Computed values

Within r²SCAN, RuAl (CsCl-type) Σ9[1-10](221) STGB with W on Ru sites (areal solute density 1.25 atoms/nm²) is found to have a d_min(W-Ru) of 2.49 Å, a d_min(W-Al) of 2.64 Å, a net Bader charge of the W solute atom of 0.03 e and an increase in normal expansion over the pure, solute-free grain boundary of 0.03 Å.